Relaxed structures from a DFT study of the reaction O-Ti(C5H5)(NMe2)2* + H2O → O-Ti(C5H5)(NMe2)(OH)* + HNMe2 (co-reactant's ligand exchange; following O-H* + TiCp(NMe2)3 → O-Ti(C5H5)(NMe2)2* + HNMe2; the grafted Ti is bonded to one O of the surface) on α-cristobalite SiO2(101) with 4.9 single silanols per nm²

They can include metastable forms, forms that only their symmetry keeps from distorting, and reference structures, such as a clean host or a free molecule. Many lattices were held, and may come from another functional. Learned potentials proposed many of the starting structures, and made any amorphous part.

A slab (9 C, 32 H, 2 N, 64 O, 32 Si and 1 Ti atoms), relaxed in r2SCAN+rVV10 with the first 40 atoms held:
140
Lattice="12.8567 0 0 -2.0524 12.6918 0 0 0 25" pbc="T T F"
H 7.08 2.814 6
H 3.353 5.987 6
H -0.375 9.16 6
H 8.755 12.333 6
H 1.73 0.184 6.474
H 10.859 3.357 6.474
H 7.132 6.53 6.474
H 3.405 9.703 6.474
O 5.86 1.102 7.332
O 2.133 4.275 7.332
O 11.262 7.448 7.332
O 7.535 10.621 7.332
Si 6.589 2.542 7.355
Si 2.862 5.715 7.355
Si -0.866 8.888 7.355
Si 8.264 12.061 7.355
Si 2.254 0.295 7.843
O 9.267 0.518 7.774
Si 11.383 3.467 7.843
O 5.539 3.691 7.774
Si 7.656 6.64 7.843
O 1.812 6.864 7.774
Si 3.929 9.813 7.843
O 10.941 10.037 7.774
O 0 2.816 7.898
O 9.129 5.989 7.898
O 5.402 9.162 7.898
O 1.675 12.335 7.898
Si 5.232 0.017 8.345
O 2.383 1.84 8.29
Si 1.505 3.19 8.345
O 11.512 5.013 8.29
Si 10.634 6.363 8.345
O 7.785 8.186 8.29
Si 6.907 9.536 8.345
O 4.058 11.358 8.29
O 7.806 2.577 8.414
O 4.078 5.75 8.414
O 0.351 8.923 8.414
O 9.481 12.096 8.414
Si 9.107 1.721 8.849
O 10.408 2.678 8.864
Si 5.379 4.89 8.851
O 6.679 5.849 8.865
Si 1.651 8.065 8.854
O 2.954 9.02 8.867
Si 10.783 11.239 8.856
O -0.774 12.196 8.865
O 5.25 0.674 9.812
O 1.531 3.833 9.824
O 10.651 7.002 9.826
O 6.886 10.172 9.831
O 8.924 1.147 10.344
O 5.193 4.286 10.339
O 1.449 7.494 10.354
O 10.61 10.673 10.363
Si 4.577 0.425 11.249
O 0.047 2.182 11.225
O 9.146 5.376 11.244
O 1.755 11.688 11.229
Si 0.843 3.594 11.257
Si 9.963 6.776 11.262
O 5.445 8.548 11.309
Si 6.226 9.969 11.293
O 3.53 1.621 11.562
O -0.171 4.808 11.579
O 8.968 8.004 11.588
O 5.225 11.184 11.643
Si 9.383 1.383 11.878
Si 5.646 4.517 11.877
Si 1.918 7.699 11.892
Si 11.072 10.896 11.902
O 3.381 7.07 12.139
O 10.849 0.765 12.151
O 9.518 2.956 12.233
O 7.115 3.91 12.167
O 5.762 6.088 12.21
O -0.311 10.305 12.183
O 2.043 9.263 12.273
O -1.681 12.465 12.275
O 5.729 0.483 12.373
Si 12.394 1.15 12.374
O 1.988 3.597 12.403
Si 8.66 4.315 12.378
O 11.118 6.777 12.398
Si 4.925 7.458 12.397
O 7.422 9.993 12.387
Si 1.248 10.663 12.386
Si 3.317 2.729 12.724
Si -0.411 5.916 12.738
Si 8.734 9.122 12.738
O 8.322 0.633 12.825
O 4.58 3.737 12.818
O 0.852 6.921 12.835
O 10.012 10.112 12.843
Si 4.995 12.314 12.797
O -0.232 1.85 13.833
O 8.899 4.982 13.85
O 1.523 11.363 13.837
O 5.12 8.033 13.902
O 3.003 1.978 14.14
O -0.759 5.169 14.146
H 2.454 11.367 14.122
H 3.334 1.074 14.234
H 0.676 1.804 14.167
H 9.816 4.96 14.163
H 6.033 8.219 14.159
O 8.387 8.394 14.158
O 4.701 11.674 14.225
H -0.404 4.28 14.27
H 8.719 7.498 14.29
H 8.399 12.181 14.651
H 7.325 1.733 14.761
H 5.649 2.32 14.805
H 7.323 10.846 15.07
C 6.518 2.058 15.422
C 7.819 11.735 15.473
H 10.103 1.695 15.701
H 3.358 9.518 15.658
H 6.855 2.977 15.924
N 6.853 12.682 15.992
Ti 5.047 12.092 16.062
H 8.53 11.404 16.248
H 5.933 9.195 16.277
N 6.177 1.031 16.407
C 9.538 1.185 16.499
C 3.867 10.006 16.478
H 4.28 1.871 16.76
C 5.237 9.841 16.795
H 8.796 1.878 16.897
H 10.256 0.949 17.301
C 5.172 1.54 17.312
C 3.328 10.958 17.361
H 2.31 11.323 17.355
H 5.55 2.417 17.86
C 5.543 10.679 17.892
H 4.867 0.789 18.038
C 4.368 11.384 18.233
H 6.511 10.787 18.36
H 4.286 12.122 19.018

A slab (9 C, 32 H, 2 N, 64 O, 32 Si and 1 Ti atoms), relaxed in r2SCAN+rVV10 with the first 40 atoms held:
140
Lattice="12.8567 0 0 -2.0524 12.6918 0 0 0 25" pbc="T T F"
H 7.08 2.814 6
H 3.353 5.987 6
H -0.375 9.16 6
H 8.755 12.333 6
H 1.73 0.184 6.474
H 10.859 3.357 6.474
H 7.132 6.53 6.474
H 3.405 9.703 6.474
O 5.86 1.102 7.332
O 2.133 4.275 7.332
O 11.262 7.448 7.332
O 7.535 10.621 7.332
Si 6.589 2.542 7.355
Si 2.862 5.715 7.355
Si -0.866 8.888 7.355
Si 8.264 12.061 7.355
Si 2.254 0.295 7.843
O 9.267 0.518 7.774
Si 11.383 3.467 7.843
O 5.539 3.691 7.774
Si 7.656 6.64 7.843
O 1.812 6.864 7.774
Si 3.929 9.813 7.843
O 10.941 10.037 7.774
O 0 2.816 7.898
O 9.129 5.989 7.898
O 5.402 9.162 7.898
O 1.675 12.335 7.898
Si 5.232 0.017 8.345
O 2.383 1.84 8.29
Si 1.505 3.19 8.345
O 11.512 5.013 8.29
Si 10.634 6.363 8.345
O 7.785 8.186 8.29
Si 6.907 9.536 8.345
O 4.058 11.358 8.29
O 7.806 2.577 8.414
O 4.078 5.75 8.414
O 0.351 8.923 8.414
O 9.481 12.096 8.414
Si 10.777 11.238 8.846
Si 9.11 1.722 8.851
O 10.409 2.679 8.864
Si 5.376 4.89 8.859
O 6.681 5.845 8.866
Si 1.65 8.067 8.856
O 2.956 9.019 8.866
O -0.775 12.191 8.868
O 5.22 0.625 9.849
O 1.523 3.87 9.799
O 10.669 7.009 9.821
O 6.949 10.166 9.824
O 10.543 10.646 10.33
O 8.946 1.157 10.355
O 5.181 4.319 10.363
O 1.452 7.513 10.364
O 0.135 2.16 11.215
Si 0.873 3.604 11.241
O 9.186 5.351 11.211
O 5.465 8.514 11.234
Si 4.602 0.389 11.327
Si 9.982 6.762 11.253
Si 6.262 9.927 11.256
O 1.732 11.683 11.329
O -0.182 4.779 11.588
O 8.965 7.97 11.582
O 5.258 11.153 11.551
O 3.606 1.608 11.706
Si 9.426 1.387 11.887
Si 5.654 4.53 11.902
Si 1.913 7.712 11.905
Si 11.046 10.843 11.852
O 7.133 3.931 12.141
O 3.388 7.101 12.141
O -0.353 10.193 12.057
O 10.904 0.797 12.151
O -1.667 12.411 12.225
O 9.525 2.955 12.264
O 2.057 3.671 12.329
O 5.765 6.1 12.27
O 2.015 9.262 12.342
O 5.791 0.377 12.427
Si 12.465 1.13 12.358
Si 8.677 4.323 12.364
O 11.131 6.768 12.395
Si 4.935 7.481 12.373
O 7.412 9.938 12.393
Si 1.16 10.64 12.438
Si -0.404 5.899 12.738
Si 8.733 9.077 12.743
Si 5.098 12.243 12.744
O 8.377 0.6 12.823
Si 3.327 2.776 12.796
O 0.865 6.897 12.839
O 9.999 10.084 12.832
O 4.626 3.745 12.88
O -0.102 1.799 13.819
O 8.906 5.037 13.817
O 5.138 8.172 13.837
O 1.288 11.287 13.898
H 0.843 1.877 14.054
H 6.054 8.268 14.136
O 2.802 2.199 14.212
H 9.814 4.994 14.152
O -0.749 5.17 14.157
H 8.679 7.405 14.231
O 8.414 8.331 14.156
H 4.63 10.628 14.224
O 5.056 11.492 14.178
H -0.389 4.284 14.292
H -1.788 11.708 14.549
H 3.219 1.52 14.815
H 2.135 8.949 14.992
H 5.521 0.031 15.092
H 5.389 1.784 15.336
H -0.868 9.298 15.291
C -1.322 11.469 15.491
Ti 1.098 11.552 15.738
C 5.226 0.8 15.801
H 3.652 8.77 15.877
C -0.836 10.201 15.888
C 2.602 9.079 15.972
N 3.826 0.638 16.203
N 2.505 10.456 16.415
H 0.763 0.745 16.494
C -1.049 12.384 16.52
H 5.898 0.727 16.668
H 2.116 8.385 16.679
H 3.716 2.643 16.845
C 3.496 1.631 17.213
C -0.287 10.331 17.188
H 2.444 1.594 17.487
C -0.403 11.684 17.574
H 4.181 10.419 17.684
C 3.106 10.65 17.715
H 0.166 9.54 17.77
H 2.991 11.685 18.046
H 4.097 1.478 18.123
H 2.651 9.994 18.476
H -0.048 12.11 18.502

A slab (9 C, 32 H, 2 N, 64 O, 32 Si and 1 Ti atoms), relaxed in r2SCAN+rVV10 with the first 40 atoms held:
140
Lattice="12.8567 0 0 -2.0524 12.6918 0 0 0 25" pbc="T T F"
H 7.08 2.814 6
H 3.353 5.987 6
H -0.375 9.16 6
H 8.755 12.333 6
H 1.73 0.184 6.474
H 10.859 3.357 6.474
H 7.132 6.53 6.474
H 3.405 9.703 6.474
O 5.86 1.102 7.332
O 2.133 4.275 7.332
O 11.262 7.448 7.332
O 7.535 10.621 7.332
Si 6.589 2.542 7.355
Si 2.862 5.715 7.355
Si -0.866 8.888 7.355
Si 8.264 12.061 7.355
Si 2.254 0.295 7.843
O 9.267 0.518 7.774
Si 11.383 3.467 7.843
O 5.539 3.691 7.774
Si 7.656 6.64 7.843
O 1.812 6.864 7.774
Si 3.929 9.813 7.843
O 10.941 10.037 7.774
O 0 2.816 7.898
O 9.129 5.989 7.898
O 5.402 9.162 7.898
O 1.675 12.335 7.898
Si 5.232 0.017 8.345
O 2.383 1.84 8.29
Si 1.505 3.19 8.345
O 11.512 5.013 8.29
Si 10.634 6.363 8.345
O 7.785 8.186 8.29
Si 6.907 9.536 8.345
O 4.058 11.358 8.29
O 7.806 2.577 8.414
O 4.078 5.75 8.414
O 0.351 8.923 8.414
O 9.481 12.096 8.414
Si 9.106 1.719 8.852
O 10.408 2.675 8.866
Si 5.378 4.894 8.858
O 6.683 5.846 8.866
Si 1.646 8.066 8.85
O 2.955 9.014 8.868
Si 10.783 11.24 8.852
O -0.773 12.197 8.865
O 5.264 0.658 9.821
O 1.54 3.827 9.826
O 10.64 6.989 9.832
O 6.936 10.156 9.834
O 8.914 1.141 10.348
O 1.388 7.505 10.343
O 5.179 4.349 10.369
O 10.613 10.67 10.354
O 0.057 2.154 11.207
O 1.792 11.629 11.216
Si 4.607 0.37 11.259
Si 0.857 3.563 11.257
O 9.203 5.321 11.277
Si 9.987 6.742 11.284
O 5.488 8.476 11.251
Si 6.279 9.894 11.281
O 3.559 1.555 11.594
O -0.156 4.769 11.595
O 8.975 7.949 11.633
O 5.244 11.088 11.616
Si 9.38 1.332 11.887
Si 5.635 4.523 11.916
Si 1.912 7.662 11.864
Si 11.088 10.886 11.888
O 3.382 7.015 11.982
O 10.861 0.733 12.128
O 7.109 3.912 12.147
O -0.297 10.273 12.148
O 9.479 2.894 12.291
O 2.062 9.216 12.3
O -1.65 12.453 12.27
O 5.761 0.392 12.384
Si 12.404 1.127 12.358
O 2.005 3.541 12.399
Si 8.656 4.28 12.403
O 5.728 6.072 12.375
O 11.163 6.758 12.393
Si 4.89 7.454 12.365
O 7.433 9.898 12.413
Si 1.259 10.618 12.374
Si 3.33 2.678 12.74
O 8.35 0.518 12.825
O 4.589 3.688 12.833
Si -0.386 5.882 12.753
O 0.891 6.873 12.842
Si 8.787 9.083 12.783
O 10.024 10.123 12.829
Si 5.022 12.202 12.78
O -0.241 1.836 13.817
O 5.006 8.131 13.837
O 1.508 11.335 13.825
O 8.834 4.944 13.879
H 4.877 9.087 13.916
H 2.432 11.337 14.124
H 3.296 1.009 14.226
H 0.662 1.79 14.163
O 3.015 1.932 14.159
H 9.744 5.048 14.194
O -0.725 5.141 14.162
O 4.725 11.472 14.174
H -0.439 4.223 14.253
H 8.28 7.548 14.32
O 8.683 8.42 14.257
H 8.345 11.938 14.698
H 7.366 1.565 14.768
H 5.706 2.197 14.762
H 7.252 10.616 15.118
C 6.543 1.898 15.405
C 7.754 11.502 15.519
H 3.152 9.387 15.627
H 10.073 1.464 15.766
H 6.885 2.796 15.94
Ti 4.988 11.906 16.04
N 6.798 12.466 16.027
H 5.727 8.951 16.226
H 8.454 11.165 16.3
N 6.136 0.859 16.353
C 3.702 9.858 16.432
C 9.494 0.954 16.553
H 4.261 1.765 16.671
C 5.065 9.631 16.746
H 8.758 1.653 16.952
C 5.123 1.389 17.241
C 3.204 10.83 17.317
H 2.201 11.233 17.31
H 10.2 0.699 17.358
H 5.52 2.24 17.815
C 5.403 10.45 17.849
H 4.771 0.638 17.945
C 4.259 11.205 18.193
H 6.372 10.511 18.322
H 4.204 11.942 18.982

A slab (9 C, 32 H, 2 N, 64 O, 32 Si and 1 Ti atoms), relaxed in r2SCAN+rVV10 with the first 40 atoms held:
140
Lattice="12.8567 0 0 -2.0524 12.6918 0 0 0 25" pbc="T T F"
H 7.08 2.814 6
H 3.353 5.987 6
H -0.375 9.16 6
H 8.755 12.333 6
H 1.73 0.184 6.474
H 10.859 3.357 6.474
H 7.132 6.53 6.474
H 3.405 9.703 6.474
O 5.86 1.102 7.332
O 2.133 4.275 7.332
O 11.262 7.448 7.332
O 7.535 10.621 7.332
Si 6.589 2.542 7.355
Si 2.862 5.715 7.355
Si -0.866 8.888 7.355
Si 8.264 12.061 7.355
Si 2.254 0.294 7.843
O 9.266 0.518 7.774
Si 11.383 3.467 7.843
O 5.539 3.691 7.774
Si 7.656 6.64 7.843
O 1.812 6.864 7.774
Si 3.929 9.813 7.843
O 10.942 10.037 7.774
O 0 2.816 7.898
O 9.129 5.989 7.898
O 5.402 9.162 7.898
O 1.675 12.335 7.898
Si 5.232 0.017 8.345
O 2.383 1.84 8.29
Si 1.505 3.19 8.345
O 11.512 5.013 8.29
Si 10.634 6.363 8.345
O 7.785 8.186 8.29
Si 6.907 9.536 8.345
O 4.058 11.358 8.29
O 7.806 2.577 8.414
O 4.078 5.75 8.414
O 0.351 8.923 8.414
O 9.48 12.096 8.414
Si 10.778 11.238 8.85
Si 9.109 1.722 8.85
O 10.409 2.678 8.866
Si 5.376 4.891 8.862
O 6.681 5.845 8.866
Si 1.649 8.065 8.855
O 2.956 9.018 8.867
O -0.773 12.19 8.867
O 1.542 3.88 9.795
O 10.666 7.006 9.823
O 6.961 10.163 9.825
O 5.218 0.613 9.853
O 10.551 10.662 10.342
O 8.93 1.16 10.353
O 5.18 4.336 10.373
O 1.439 7.501 10.357
O 0.135 2.154 11.155
Si 0.877 3.596 11.227
O 9.17 5.359 11.219
O 5.465 8.506 11.22
Si 4.604 0.384 11.335
Si 9.983 6.761 11.257
Si 6.266 9.918 11.251
O 1.75 11.671 11.37
O 5.263 11.146 11.541
O -0.187 4.764 11.571
O 8.982 7.982 11.592
O 3.606 1.602 11.703
Si 9.418 1.389 11.881
Si 5.639 4.533 11.918
Si 1.902 7.689 11.898
Si 11.051 10.871 11.866
O 10.9 0.803 12.124
O 3.384 7.087 12.12
O -0.354 10.212 12.075
O 7.12 3.937 12.158
O -1.663 12.442 12.232
Si 12.457 1.157 12.322
O 9.51 2.956 12.264
O 2.043 3.643 12.335
O 5.756 6.102 12.308
O 2.008 9.235 12.339
O 5.805 0.394 12.426
Si 8.666 4.326 12.371
O 11.134 6.753 12.395
Si 4.923 7.483 12.362
O 7.402 9.924 12.403
Si 1.168 10.618 12.466
Si -0.406 5.872 12.733
Si 8.743 9.089 12.75
Si 5.098 12.239 12.73
O 8.385 0.587 12.825
Si 3.317 2.754 12.81
O 0.867 6.865 12.837
O 9.988 10.121 12.84
O 4.607 3.742 12.884
O -0.143 1.906 13.753
O 8.907 5.035 13.825
O 5.103 8.224 13.813
O 1.298 11.225 13.94
H 0.794 1.98 14.019
H 9.82 4.992 14.149
O -0.748 5.121 14.141
H 4.878 10.493 14.078
O 5.003 11.45 14.147
O 2.803 2.155 14.216
H -0.458 4.202 14.217
H 8.71 7.417 14.235
H 6 8.217 14.177
O 8.451 8.346 14.171
H 1.371 0.018 14.777
H 3.171 1.425 14.824
H 10.711 11.721 14.784
H 2.807 8.859 15.001
H 5.531 0.341 15.184
C -1.377 12.171 15.424
H 5.143 1.965 15.78
Ti 1.161 11.28 15.805
C 2.527 9.348 15.924
C 5.06 0.89 16.001
H 0.182 0.215 16.076
N 3.658 0.504 16.139
H 10.493 9.894 16.209
H 4.123 10.886 16.17
N -0.685 11.152 16.2
H 0.619 8.341 16.463
C 3.228 10.41 16.543
C 1.375 9.08 16.694
H 5.635 0.699 16.921
C -1.637 10.33 16.91
H 3.084 2.316 17.055
C 3.041 1.233 17.24
H 1.994 0.946 17.355
H -1.149 9.517 17.443
H 10.65 10.929 17.637
C 2.516 10.788 17.704
C 1.374 9.97 17.8
H 3.556 1.041 18.194
H 2.784 11.588 18.38
H 0.617 10.037 18.568

A slab (9 C, 34 H, 2 N, 65 O, 32 Si and 1 Ti atoms), relaxed in r2SCAN+rVV10 with the first 40 atoms held:
143
Lattice="12.8567 0 0 -2.0524 12.6918 0 0 0 25" pbc="T T F"
H 7.08 2.814 6
H 3.353 5.987 6
H -0.375 9.16 6
H 8.755 12.333 6
H 1.73 0.184 6.474
H 10.859 3.357 6.474
H 7.132 6.53 6.474
H 3.405 9.703 6.474
O 5.86 1.102 7.332
O 2.133 4.275 7.332
O 11.262 7.448 7.332
O 7.535 10.621 7.332
Si 6.589 2.542 7.355
Si 2.862 5.715 7.355
Si -0.866 8.888 7.355
Si 8.264 12.061 7.355
Si 2.254 0.294 7.843
O 9.266 0.518 7.774
Si 11.383 3.467 7.843
O 5.539 3.691 7.774
Si 7.656 6.64 7.843
O 1.812 6.864 7.774
Si 3.929 9.813 7.843
O 10.942 10.037 7.774
O 0 2.816 7.898
O 9.129 5.989 7.898
O 5.402 9.162 7.898
O 1.675 12.335 7.898
Si 5.232 0.017 8.345
O 2.383 1.84 8.29
Si 1.505 3.19 8.345
O 11.512 5.013 8.29
Si 10.634 6.363 8.345
O 7.785 8.186 8.29
Si 6.907 9.536 8.345
O 4.058 11.358 8.29
O 7.806 2.577 8.414
O 4.078 5.75 8.414
O 0.351 8.923 8.414
O 9.48 12.096 8.414
Si 9.108 1.724 8.842
O 10.41 2.678 8.864
Si 5.376 4.887 8.851
O 6.676 5.849 8.866
Si 1.65 8.063 8.856
O 2.954 9.018 8.867
Si 10.779 11.239 8.855
O -0.772 12.189 8.867
O 1.569 3.884 9.795
O 10.68 7.022 9.814
O 6.906 10.158 9.837
O 5.216 0.617 9.851
O 8.917 1.16 10.339
O 5.197 4.255 10.328
O 1.459 7.472 10.35
O 10.558 10.688 10.359
O 0.184 2.137 11.124
Si 0.908 3.587 11.226
O 9.153 5.41 11.199
Si 9.997 6.791 11.25
Si 4.622 0.403 11.341
Si 6.276 9.986 11.312
O 5.444 8.593 11.367
O 1.815 11.668 11.414
O -0.17 4.744 11.566
O 9.02 8.026 11.587
O 3.588 1.594 11.704
O 5.328 11.242 11.656
Si 9.455 1.436 11.839
Si 5.686 4.496 11.852
Si 1.926 7.659 11.89
Si 11.08 10.883 11.881
O 10.921 0.799 12.039
O 7.164 3.9 12.121
O 5.816 6.084 12.12
O 3.404 7.048 12.132
O -0.319 10.233 12.06
O 9.605 3.011 12.168
Si 12.465 1.162 12.288
Si 8.7 4.338 12.332
O 2.021 9.206 12.31
O -1.643 12.451 12.275
O 5.824 0.502 12.423
O 2.058 3.634 12.354
O 11.154 6.747 12.382
Si 4.953 7.42 12.371
O 7.465 9.984 12.408
Si 1.207 10.597 12.477
Si -0.395 5.854 12.724
O 8.42 0.724 12.839
Si 3.357 2.765 12.803
O 4.644 3.756 12.843
O 0.885 6.841 12.834
Si 8.778 9.117 12.76
Si 5.124 12.384 12.796
O 10.046 10.118 12.871
O -0.205 1.966 13.701
O 8.929 5.01 13.803
O 5.153 7.878 13.926
H 0.707 1.987 14.034
O 1.314 11.169 13.97
H 9.84 4.967 14.132
O -0.745 5.102 14.128
H -0.496 4.167 14.177
H 6.058 8.067 14.212
O 8.442 8.352 14.16
O 5.02 11.68 14.238
O 2.94 2.208 14.258
H 8.764 7.447 14.254
H 4.187 10.247 14.485
H -0.71 12.469 14.547
H 3.169 1.366 14.723
H 3.664 8.826 14.793
O 3.471 9.759 14.946
H 4.342 11.942 14.961
H 1.255 8.023 15.258
C 1.395 0.067 15.596
H -0.892 9.58 15.611
H 0.98 1.074 15.72
H 4.958 1.36 15.678
Ti 1.779 11.069 15.779
H 6.688 1.117 15.975
N 2.769 0.042 16.075
C 1.107 8.718 16.075
H -1.322 12.09 16.168
C 5.676 0.864 16.328
C -0.026 9.538 16.259
N 3.441 12.104 16.317
H 5.429 11.842 17.001
C 2.022 8.999 17.113
H 2.998 8.554 17.235
H 4.385 10.431 17.201
C 4.407 11.518 17.248
H 5.581 1.286 17.337
H 2.766 1.799 17.251
C 2.813 0.706 17.372
C 0.193 10.328 17.409
H -0.497 11.046 17.824
H 3.725 0.462 17.918
C 1.468 10.006 17.931
H 1.959 0.418 18.004
H 4.203 11.835 18.282
H 1.93 10.449 18.803

A slab (9 C, 34 H, 2 N, 65 O, 32 Si and 1 Ti atoms), relaxed in r2SCAN+rVV10 with the first 40 atoms held:
143
Lattice="12.8567 0 0 -2.0524 12.6918 0 0 0 25" pbc="T T F"
H 7.08 2.814 6
H 3.353 5.987 6
H -0.375 9.16 6
H 8.755 12.333 6
H 1.73 0.184 6.474
H 10.859 3.357 6.474
H 7.132 6.53 6.474
H 3.405 9.703 6.474
O 5.86 1.102 7.332
O 2.133 4.275 7.332
O 11.262 7.448 7.332
O 7.535 10.621 7.332
Si 6.589 2.542 7.355
Si 2.862 5.715 7.355
Si -0.866 8.888 7.355
Si 8.264 12.061 7.355
Si 2.254 0.294 7.843
O 9.266 0.518 7.774
Si 11.383 3.467 7.843
O 5.539 3.691 7.774
Si 7.656 6.64 7.843
O 1.812 6.864 7.774
Si 3.929 9.813 7.843
O 10.942 10.037 7.774
O 0 2.816 7.898
O 9.129 5.989 7.898
O 5.402 9.162 7.898
O 1.675 12.335 7.898
Si 5.232 0.017 8.345
O 2.383 1.84 8.29
Si 1.505 3.19 8.345
O 11.512 5.013 8.29
Si 10.634 6.363 8.345
O 7.785 8.186 8.29
Si 6.907 9.536 8.345
O 4.058 11.358 8.29
O 7.806 2.577 8.414
O 4.078 5.75 8.414
O 0.351 8.923 8.414
O 9.48 12.096 8.414
Si 9.108 1.724 8.842
O 10.41 2.678 8.865
Si 5.377 4.887 8.851
O 6.676 5.849 8.867
Si 1.65 8.063 8.855
O 2.955 9.018 8.868
Si 10.779 11.239 8.855
O -0.771 12.19 8.868
O 1.57 3.883 9.795
O 10.68 7.02 9.816
O 6.907 10.156 9.838
O 5.214 0.612 9.853
O 8.917 1.163 10.34
O 5.195 4.257 10.33
O 1.452 7.48 10.353
O 10.56 10.688 10.36
O 0.188 2.13 11.122
Si 0.909 3.581 11.225
O 9.154 5.403 11.199
Si 4.623 0.394 11.345
Si 9.998 6.783 11.25
Si 6.276 9.976 11.311
O 5.446 8.581 11.358
O 1.821 11.656 11.422
O -0.172 4.735 11.566
O 9.02 8.017 11.59
O 3.586 1.582 11.711
O 5.324 11.229 11.658
Si 9.454 1.432 11.842
Si 5.683 4.491 11.856
Si 1.921 7.654 11.893
Si 11.079 10.881 11.884
O 10.922 0.798 12.04
O 7.162 3.895 12.121
O 5.812 6.077 12.135
O 3.4 7.042 12.123
O -0.32 10.23 12.067
O 9.601 3.005 12.182
Si 12.466 1.16 12.288
Si 8.697 4.334 12.334
O 2.018 9.197 12.334
O -1.645 12.447 12.282
O 5.827 0.494 12.424
O 2.059 3.629 12.353
O 11.154 6.739 12.384
Si 4.948 7.416 12.367
O 7.461 9.972 12.411
Si 1.206 10.591 12.487
Si -0.396 5.844 12.725
O 8.423 0.711 12.839
Si 3.354 2.757 12.806
O 4.644 3.745 12.845
O 0.884 6.831 12.836
Si 8.778 9.109 12.762
Si 5.125 12.373 12.796
O 10.043 10.115 12.871
O -0.204 1.969 13.699
O 8.923 5.014 13.804
O 5.132 7.891 13.918
H 0.712 1.998 14.024
O 1.312 11.17 13.977
H 9.833 4.972 14.133
O -0.744 5.088 14.128
H -0.509 4.149 14.165
H 8.752 7.431 14.244
H 6.033 8.081 14.214
O 8.453 8.346 14.166
O 5.017 11.67 14.238
O 2.932 2.204 14.261
H 4.18 10.24 14.507
H -0.732 12.449 14.571
H 3.153 1.362 14.735
H 3.606 8.831 14.778
O 3.469 9.763 14.988
H 4.341 11.94 14.955
H 1.193 8.058 15.273
C 1.387 0.076 15.611
H 4.966 1.366 15.643
H 0.971 1.085 15.711
H -0.924 9.651 15.652
Ti 1.773 11.086 15.788
H 6.695 1.113 15.937
N 2.769 0.068 16.072
C 1.066 8.753 16.093
H -1.32 12.116 16.212
C 5.683 0.875 16.299
C -0.052 9.592 16.291
N 3.435 12.118 16.318
H 5.424 11.836 16.991
C 1.995 9.015 17.123
H 2.772 1.849 17.212
H 2.966 8.553 17.231
H 4.355 10.451 17.24
H 5.597 1.318 17.3
C 4.399 11.539 17.256
C 2.825 0.759 17.355
C 0.195 10.375 17.441
H 3.743 0.528 17.896
C 1.469 10.031 17.948
H -0.477 11.106 17.864
H 1.979 0.481 18.002
H 4.21 11.89 18.281
H 1.95 10.466 18.813
